Simulation summary

BEEF-vdW predicts that monoclinic In₆AuNi₂Pd (#6) has a DOS within ~0.4 eV of E_F of 0.285 states/eV per atom.